Compound  Symmetry  Theory  Remark  Top optical phonon [cm-1]
AlCoRuNb  Pmmm, no. 47  HSEsol  without LO-TO splitting  355
HgInLaTe3  Cmcm, no. 63  PET-OMat-S (machine-learned potential)  without LO-TO splitting  140